Crystal & Space group & Case & Functional & Remark & Result \\
\hline
CrPt3 & I4/mmm & neutral O interstitial, 32-atom cell & r²SCAN & - & N(E) within ~0.4 eV of E$_F$ 0.916 states/eV per atom; spin polarization ratio near the Fermi energy 0.89 %; total spin magnetic moment of the cell 0.604 μ_B; maximum local spin moment 3.025 μ_B \\
V2MnBr6 & C2/m & - & r2SCAN+rVV10 & not the ground state & a-axis length 14.00 Å; b 3.812 Å; cell parameter along the c axis 9.036 Å \\